Computed values

C26H18Br2Cl2CuN4O6S2 (P-1) by r2SCAN+rVV10 -> density-of-states mass of conduction electrons 6.2 mₑ, NC (300 K) 3.8e+20 cm⁻³, energy offset of the next same-spin conduction band 0.57 eV, separation between the spin-up and spin-down conduction band minima 0.64 eV, mh 4.7 mₑ, hole density-of-states effective mass 5.6 mₑ
Y4Mg3Ni2 (P2/m) by DFT-r2SCAN -> density of states at the Fermi energy 0.70 per eV per atom